Simulation summary

Task: estimate the DFT (r2SCAN) result for DyCu₃B₂ (P6/mmm, No. 191).
Answer: heat of formation 0.1 eV atom⁻¹

Task: estimate the DFT (PBEsol) result for NbSr$_{2}$O$_{4}$ (No. 139).
Answer: heat of formation -2.9 eV atom⁻¹

Q: What does DFT (PBEsol) give for AgCd2SbSe4 (Cm)?
A: The heat of formation is -0.3 eV atom⁻¹.

Q: What does r2SCAN+SOC give for Al$_{3}$La$_{4}$ (No. 148)?
A: The heat of formation is -0.3 eV atom⁻¹.

Task: estimate the DFT (PBEsol) result for Ca4RhGa3 (Pmm2).
Answer: heat of formation -0.5 eV atom⁻¹

Task: estimate the SevenNet-l3i5 (machine-learned potential) result for Ir$_{4}$MnGe$_{6}$ (No. 121) (remark: not the ground state).
Answer: heat of formation -0.2 eV atom⁻¹

Q: What does hybrid DFT (HSE06) give for CsClF$_{6}$ (No. 148)?
A: The heat of formation is -1.1 eV atom⁻¹.

Q: What does PET-OMat-S (machine-learned potential) give for Co$_{3}$Ir$_{3}$W$_{2}$ (No. 6)?
A: The heat of formation is -0.2 eV atom⁻¹.

Q: What does r2SCAN+rVV10 give for HfTi$_{3}$O (No. 221)?
A: The heat of formation is -1.2 eV atom⁻¹.

Q: What does MS-B86bl give for Sc4SbTe3 (P2/c) (remark: doubtful: it includes the strain energy of another functional's geometry)?
A: The heat of formation is -1.1 eV atom⁻¹.

Task: estimate the rVV10 result for C$_{13}$H$_{6}$F$_{4}$O$_{4}$S (No. 19).
Answer: heat of formation -0.5 eV atom⁻¹

Q: What does DFT-LDA give for Mo$_{2}$TaSi$_{2}$C$_{5}$ (No. 156)?
A: The heat of formation is 0.3 eV atom⁻¹.

Task: estimate the r2SCAN+rVV10 result for Ni3AgSn2Sb (Cm).
Answer: heat of formation -0.1 eV atom⁻¹

Q: What does rVV10 give for VNbMo$_{2}$Se$_{8}$ (No. 25)?
A: The heat of formation is -0.6 eV atom⁻¹.

Q: What does DFT-LDA give for FeK$_{2}$Se$_{2}$O$_{6}$ (No. 166) (remark: doubtful: it includes the strain energy of another functional's geometry)?
A: The heat of formation is -1.5 eV atom⁻¹.

Q: What does DFT (PBEsol) give for LaPdIn (P-6m2)?
A: The heat of formation is -0.7 eV atom⁻¹.

Q: What does hybrid DFT (HSE06) give for Cd$_{3}$Mg$_{2}$S$_{4}$Te (No. 160) (remark: doubtful: it includes the strain energy of another functional's geometry)?
A: The heat of formation is -0.9 eV atom⁻¹.

Task: estimate the DFT (PBEsol) result for InNaSbH (No. 186).
Answer: heat of formation -0.2 eV atom⁻¹

Q: What does DFT (r2SCAN) give for AlAsO$_{4}$ (No. 1)?
A: The heat of formation is -2.0 eV atom⁻¹.
Experimentally, AlAsO4 (P3121) has a formation enthalpy of -1431.1 kJ/mol (298.15 K).

Q: What does PET-OMAD-S (machine-learned potential) give for rock-salt GaAs (Fm-3m)?
A: The heat of formation is 0.0 eV atom⁻¹.
Measurements on GaAs (F-43m) find a formation enthalpy of -0.368 eV/atom (298 K).

Q: What does r2SCAN+D3(BJ) give for VW$_{2}$S$_{5}$Te (No. 156)?
A: The heat of formation is -0.8 eV atom⁻¹.

Task: estimate the DFT (PBEsol) result for SrYAgSe3 (Cmcm).
Answer: heat of formation -1.5 eV atom⁻¹

Task: estimate the PET-MAD-S 1.6 (machine-learned potential) result for GaZn$_{2}$Rh (No. 11).
Answer: heat of formation -0.4 eV atom⁻¹

Task: estimate the DFT-LDA result for AlBiSe (P21/m) (remark: doubtful: it includes the strain energy of another functional's geometry).
Answer: heat of formation -0.4 eV atom⁻¹